{"compound": "hexagonal GaN(11-20) with a cubic HfW2(100) overlayer", "method": "r2SCAN+rVV10 with HSE06 band edges", "remark": "this method failed a lab check: a barrier's change between two metals on one substrate", "electron barrier [eV]": 1.13, "hole barrier [eV]": 2.07}
{"compound": "Be/InAs(100) stack", "method": "r2SCAN with HSE06 band edges", "remark": "this method failed a lab check: a barrier's change between two contacts on one III–V crystal; this method failed a lab check: a barrier's change between two nitrides or other such compounds on Si or Ge", "electron barrier [eV]": -0.594, "hole barrier [eV]": 0.843}
{"compound": "cubic ScPtSb(110) with a cubic HfW2(110) overlayer", "method": "r2SCAN+rVV10 with HSE06 band edges", "remark": "this method failed a lab check: a barrier's change between two metals on one substrate", "electron barrier [eV]": 0.897, "hole barrier [eV]": -0.120}
{"compound": "rhombohedral CaCN2(01-12) with a tetragonal SrGa4(112) overlayer", "method": "r2SCAN+rVV10 with HSE06 band edges", "remark": "this method failed a lab check: a barrier's change between two metals on one substrate", "electron barrier [eV]": 2.08, "hole barrier [eV]": 2.78}
{"compound": "Y5Si3/Ge(111) stack", "method": "r2SCAN with HSE06 band edges", "electron barrier [eV]": 0.374, "hole barrier [eV]": 0.278}
{"compound": "rhombohedral KNdTe2(10-14) with a cubic MgAu(110) overlayer", "method": "r2SCAN+rVV10 with HSE06 band edges", "remark": "this method failed a lab check: a barrier's change between two metals on one substrate; 4f levels left out", "electron barrier [eV]": 0.526, "hole barrier [eV]": 1.06}
{"compound": "hexagonal SrIn2P2(0001) with a cubic YB12(111) overlayer", "method": "r2SCAN+rVV10 with HSE06 band edges", "remark": "this method failed a lab check: a barrier's change between two metals on one substrate", "electron barrier [eV]": 1.15, "hole barrier [eV]": -0.149}
{"compound": "cubic SiC2N4(111) with a monoclinic MoO2(010) overlayer", "method": "r2SCAN+rVV10 with HSE06 band edges", "remark": "this method failed a lab check: a barrier's change between two metals on one substrate", "electron barrier [eV]": 3.56, "hole barrier [eV]": 2.00}
{"compound": "tetragonal InGaSb2(001) [zincblende (100)] with a cubic Fe(100) overlayer", "method": "r2SCAN+rVV10 with HSE06 band edges", "remark": "this method failed a lab check: a barrier's change between two metals on one substrate", "electron barrier [eV]": 0.181, "hole barrier [eV]": -0.0683}
{"compound": "orthorhombic Rb2P3(111) with a cubic RuAl(100) overlayer", "method": "r2SCAN+rVV10 with HSE06 band edges", "remark": "this method failed a lab check: a barrier's change between two metals on one substrate", "electron barrier [eV]": 0.297, "hole barrier [eV]": 1.06}
{"compound": "Mo/In2AsP(110) stack", "method": "r2SCAN with HSE06 band edges", "remark": "this method failed a lab check: a barrier's change between two contacts on one III–V crystal; this method failed a lab check: a barrier's change between two nitrides or other such compounds on Si or Ge", "electron barrier [eV]": -0.158, "hole barrier [eV]": 0.908}
{"compound": "trigonal SrGeTeO6(0001) with a fcc Cu(111) overlayer", "method": "r2SCAN+rVV10 with HSE06 band edges", "remark": "this method failed a lab check: a barrier's change between two metals on one substrate", "electron barrier [eV]": 3.66, "hole barrier [eV]": 1.59}
{"compound": "orthorhombic AlInN2(100) [wurtzite (11-20)] with a cubic ScPt(110) overlayer", "method": "r2SCAN+rVV10 with HSE06 band edges", "remark": "this method failed a lab check: a barrier's change between two metals on one substrate", "electron barrier [eV]": 0.781, "hole barrier [eV]": 1.73}
{"compound": "orthorhombic GeAsSe(001) with a kagome CoSn(10-10) overlayer", "method": "r2SCAN+rVV10 with HSE06 band edges", "remark": "this method failed a lab check: a barrier's change between two metals on one substrate", "electron barrier [eV]": 0.714, "hole barrier [eV]": 1.56}
{"compound": "cubic Cs2PtCl6(110) with a fcc Au(110) overlayer", "method": "r2SCAN+rVV10 with HSE06 band edges", "remark": "this method failed a lab check: a barrier's change between two metals on one substrate", "electron barrier [eV]": 0.552, "hole barrier [eV]": 2.60}
{"compound": "chalcopyrite MgGeAs2(110) with a fcc Ag(110) overlayer", "method": "r2SCAN+rVV10 with HSE06 band edges", "remark": "this method failed a lab check: a barrier's change between two metals on one substrate", "electron barrier [eV]": 0.943, "hole barrier [eV]": 0.570}
{"compound": "hexagonal CaTa4O11(11-20) with an AlB2-type ThNi2(10-11) overlayer", "method": "r2SCAN+rVV10 with HSE06 band edges", "remark": "this method failed a lab check: a barrier's change between two metals on one substrate", "electron barrier [eV]": 0.800, "hole barrier [eV]": 4.15}
{"compound": "rhombohedral AgScO2(0001) with a fcc Au(111) overlayer, coincidence cell 2", "method": "r2SCAN+rVV10 with HSE06 band edges", "remark": "this method failed a lab check: a barrier's change between two metals on one substrate", "electron barrier [eV]": 2.95, "hole barrier [eV]": 0.576}
{"compound": "cubic RuSi(110) with a cubic LuMg(110) overlayer", "method": "r2SCAN+rVV10 with HSE06 band edges", "remark": "this method failed a lab check: a barrier's change between two metals on one substrate", "electron barrier [eV]": 0.452, "hole barrier [eV]": 0.244}
{"compound": "tetragonal SnO(001) with a hexagonal Be(0001) overlayer", "method": "r2SCAN+rVV10 with HSE06 band edges", "remark": "this method failed a lab check: a barrier's change between two metals on one substrate", "electron barrier [eV]": -0.309, "hole barrier [eV]": 0.552}
{"compound": "Rh(001)/YAlO3(100) interface", "method": "r2SCAN+rVV10 with HSE06 band edges", "electron barrier [eV]": 3.71}
{"compound": "Al(110)/single-layer α-In2Se3 (tetrahedral In down) junction", "method": "r2SCAN+rVV10 with HSE06 band edges", "remark": "the sheet didn't stay whole; this method failed a lab check: a barrier's change between two contacts, against spectra", "electron barrier [eV]": 0.296, "hole barrier [eV]": 1.24}
{"compound": "rhombohedral MoS2(0001) with a trigonal Sb2Te(0001) overlayer", "method": "r2SCAN+rVV10 with HSE06 band edges", "remark": "this method failed a lab check: a barrier's change between two metals on one substrate", "electron barrier [eV]": 0.303, "hole barrier [eV]": 1.11}
{"compound": "TiSi/InAs(100) stack", "method": "r2SCAN with HSE06 band edges", "remark": "this method failed a lab check: a barrier's change between two contacts on one III–V crystal; this method failed a lab check: a barrier's change between two nitrides or other such compounds on Si or Ge", "electron barrier [eV]": -0.299, "hole barrier [eV]": 0.549}
{"compound": "tetragonal CaHCl(001) with a fcc Cu(100) overlayer", "method": "r2SCAN+rVV10 with HSE06 band edges", "remark": "this method failed a lab check: a barrier's change between two metals on one substrate", "electron barrier [eV]": 1.49, "hole barrier [eV]": 3.44}
{"compound": "cubic La2Hf2O7(110) with a CsCl-type NdHg(110) overlayer", "method": "r2SCAN+rVV10 with HSE06 band edges", "remark": "this method failed a lab check: a barrier's change between two metals on one substrate; 4f levels left out", "electron barrier [eV]": 1.40, "hole barrier [eV]": 4.50}
{"compound": "rhombohedral RbDyS2(10-14) with a bcc Ta(110) overlayer, coincidence cell 2", "method": "r2SCAN+rVV10 with HSE06 band edges", "remark": "this method failed a lab check: a barrier's change between two metals on one substrate; 4f levels left out", "electron barrier [eV]": 0.123, "hole barrier [eV]": 3.02}
{"compound": "triclinic CaGe2O5(10-1) with a tetragonal Nb5Te4(110) overlayer", "method": "r2SCAN+rVV10 with HSE06 band edges", "remark": "this method failed a lab check: a barrier's change between two metals on one substrate", "electron barrier [eV]": 0.222, "hole barrier [eV]": 4.45}
{"compound": "monolayer MoS2 on Cr(100)", "method": "r2SCAN+rVV10 with HSE06 band edges", "remark": "the sheet didn't stay whole; this method failed a lab check: a barrier's change between two contacts, against spectra", "electron barrier [eV]": 0.992, "hole barrier [eV]": 1.09}
{"compound": "Ni(001) on LaAlO3(10−10) (rhombohedral perovskite structure)", "method": "r2SCAN+rVV10 with HSE06 band edges", "electron barrier [eV]": 2.08}
{"compound": "Co(0001)/corundum-type Ga2O3(01−12) interface", "method": "r2SCAN+rVV10 with HSE06 band edges", "electron barrier [eV]": 1.43}
{"compound": "Gd/InP(100) stack", "method": "r2SCAN with HSE06 band edges", "remark": "this method failed a lab check: a barrier's change between two contacts on one III–V crystal; this method failed a lab check: a barrier's change between two nitrides or other such compounds on Si or Ge; 4f levels left out", "electron barrier [eV]": 0.111, "hole barrier [eV]": 1.22}